formula & symmetry & system & functional & remark & highest optical phonon frequency at Γ [cm⁻¹] \\
\hline
Cu$_{4}$Ni$_{2}$Sn$_{3}$Sb$_{3}$ & R32 & +3% biaxial strain in the (11-20) plane & GGA-PBEsol & without LO-TO splitting & 216 \\